Computed values

Formula	Case	Functional	Remark	Result
AlHCl2* dissociation to AlHCl* + Cl* at the (111) surface of nickel	-	rev-vdW-DF2	DFT didn't follow the whole path	Al-Cl distance in the transition state (breaking bond) 2.39 Å; magnitude of the transition state's imaginary frequency (rigid slab) 18 cm-1; net Bader charge on the adsorbate in the transition state 0.13 e; zero-point correction to the forward barrier -0.01 eV
gas-phase reaction B(NMe2) → B + NMe2	-	a collision-limit estimate on ωB97M(2)//PBE0-D3(BJ)	not checked against measurements	log10 of an upper bound on the high-pressure rate constant in s⁻¹ (200 °C) -39.0; log10 of an upper bound on the high-pressure rate constant in s⁻¹ (300 °C) -29.2; log10 of an upper bound on the high-pressure rate constant in s⁻¹ (400 °C) -22.3
the gas-phase reaction [Li(OMe)]2 → 2 Li(OMe)	-	r2SCAN-D4//PBE0-D3(BJ)	not checked against measurements	dissociation enthalpy at 298 K 234.4 kJ/mol
aqueous cleavage of the Si-O bond of Si(OSi(OH)3)(OH)2-OSi(OH)3 (a cluster model of SiO2) by H3PO4	explicit solvation by 3 further H2O, 1 mol dm⁻³ etchant, by an associative mechanism	LC-ωPBE-D3(BJ)/SMD//B3LYP-D4	this method missed its lab check	Gibbs energy of the reactant complex relative to the separated reactants (25 °C) 10.7 kJ/mol; Gibbs energy of the first transition state relative to the separated reactants (Si-O forms, 25 °C) 60.5 kJ/mol; Gibbs energy of the intermediate relative to the separated reactants (adduct, 25 °C) 51.1 kJ/mol; Gibbs energy of the second transition state relative to the separated reactants (Si-O breaks and H transfer, 25 °C) 60.4 kJ/mol; Gibbs energy of the product complex relative to the separated reactants (25 °C) 20.9 kJ/mol
nonpolar orthorhombic Pbcn polymorph of HfO2 at cation fractions of 6.25% Lu and 6.25% Nb	fully relaxed, single Hf28Lu2Nb2O64 SQS	r²SCAN	not checked against measurements	shortest edge of the pseudocubic cell 4.911 Å; middle edge of the pseudocubic cell 5.223 Å; longest edge of the pseudocubic cell 5.745 Å
the reaction C2H4* → CH2CH* + H* on Si-terminated IrSi(011) (axes b < a < c)	-	optB88-vdW//rev-vdW-DF2	not checked against measurements	reaction energy (each species adsorbed separately) 0.28 eV
gaseous TiCpCl2	name: dichloro(cyclopentadienyl)titanium	ωB97M-V//ωB97X-D3(BJ)	not checked against measurements	vertical ionization energy 8.01 eV; adiabatic ionization energy 7.90 eV; vertical electron affinity 1.16 eV; adiabatic electron affinity 1.56 eV; anion vertical detachment energy 1.82 eV
substitutional Hf on the W site next to S vacancy in freestanding 2H-WS2 monolayer	-	dielectric-dependent range-separated hybrid r2SCAN	such values missed their lab check	transition level above valence band (0/-1) 1.14 eV; transition level below conduction band (0/-1) 1.78 eV; transition level relative to the vacuum level (0/-1) -5.29 eV; transition level above valence band (-1/-2) 2.14 eV; transition level below conduction band (-1/-2) 0.79 eV; transition level relative to the vacuum level (-1/-2) -4.29 eV
second transition state in the aqueous cleavage of the B-N bond of B(OH)2-NHBH2 (a cluster model of boron nitride) by acid hydrolysis with H3O⁺	3 further explicit waters, etchant at 1 mol/L, associative path; at this point: H transfer	ωB97M-V/SMD//B3LYP-D4	-	B-N Wiberg bond order (bond to the leaving group) 0.69; intrinsic atomic orbital charge on the central B 0.89 e; intrinsic atomic orbital charge on the leaving N -0.81 e
P substituting for one Ti atom at a depth of 1.8 Å in Si-terminated C54 TiSi2(111)	cell edges a₀ < b₀ < c₀, P sits off the site in the optimized structure	rev-vdW-DF2	this method missed its lab check on pure metals; the clean surface is partly reconstructed; metastable, as the impurity lies lower away from the site	substitution energy (P taken from gaseous PH3 minus 3/2 H2, Ti returned to solid Ti) 2.80 eV; segregation energy (from the like site 4.7 Å deep, negative if this site is favored) -0.78 eV
amorphous InGaZnO4 (cooled at 3 K/ps)	O atom (bonded to 1 In, 1 Ga and 1 Zn; to 2 In, 1 Ga and 1 Zn without the defect; 3.58 Å from the defect) at an O vacancy (charge +2; the missing O was bonded to 1 In, 1 Ga and 1 Zn; nearest metals Zn at 2.3 Å, Zn at 2.8 Å, Ga at 3.0 Å, Ga at 3.0 Å and In at 3.2 Å)	HSE06 on r2SCAN geometries	such values missed their lab check; a learned potential made the glass	quadrupole coupling C_Q of ¹⁷O 3.78 MHz
free-standing 2H-MoTe2 monolayer with Fe at the Mo site	-	HSE	may be a broken-symmetry spin state; such sites, shapes and spins missed their lab check	net spin moment (charge +2) 0.0 μB; net spin moment (charge +1) 1 μB; net spin moment (charge -1) 3 μB
amorphous phase of In-Ga-Zn-O with 4:1:1 cation stoichiometry	Zn atom (bonded to 4 O and 1 H; to 5 O without the defect; 2.19 Å from the defect) at an O vacancy holding one H (charge +1; as H on metal; the missing O was bonded to 2 In, 1 Ga and 1 Zn; nearest metals Ga at 2.0 Å, Zn at 2.2 Å, In at 2.4 Å, In at 2.6 Å and In at 2.8 Å)	r²SCAN	not checked against measurements; a learned potential made the glass; without the cell's charged background, about 0.2 eV higher per unit of positive charge; with the core hole its sign may differ	initial-state Zn 1s binding-energy shift (relative to its element's mean in the defect-free film) 0.54 eV; initial-state Zn 1s binding-energy shift (relative to the same atom without the defect) 0.47 eV
amorphous SiO2 with 4.1 OH per nm²	tricarbonyl(trimethylenemethane)ruthenium adsorbed on a full inhibitor layer of butyl(dimethylamino)dimethylsilane (bound by SiMe2(nBu)(NMe2) + H* → SiC6H15* + C2H7N; 2.1 per nm²), 1.45 nm² cell, gas at 10 Pa	transition-state theory on r2SCAN+rVV10	not checked against measurements; one patch of a glass that a learned potential made; the slab has a lower form; with estimated vibrations	log10 of the equilibrium fractional coverage by the intact molecule, ignoring reactions (250 °C) -10.4
clean Si(001)-2×1	reaction SiH2Cl2(g) → SiHCl2* + H* (dissociative adsorption; SiHCl2 goes to the P atom and H to the Si atom) at the two atoms of one dimer (bare Si and bare P), 2.36 nm² cell	RPBE//r2SCAN+rVV10	r2SCAN+rVV10 missed its lab check on barriers; a lower path may exist	activation barrier (from the adsorbed state) 0.46 eV; transition-state energy (relative to the separated reactants) 0.67 eV; reverse barrier 1.40 eV; overall barrier (largest rise from any state to a later one) 0.67 eV
Ge	Se at a substitutional site, with 1 × 10²⁰ cm⁻³ of charge-neutral defects	r2SCAN + T-matrix and Boltzmann transport	this method missed its lab check; rough, as its electronic state depends on the k-points; sensitive to a small gap between the defect's levels	lattice thermal conductivity at 200 K 48.5 W/(m K); lattice thermal conductivity at 400 K 28.3 W/(m K); lattice thermal conductivity at 600 K 20.1 W/(m K)